According to HSE06, on the structure from r2SCANh, cubic Sc3YO6 (space group Ia-3, #206) has an electronic permittivity in HSE06 of 3.86.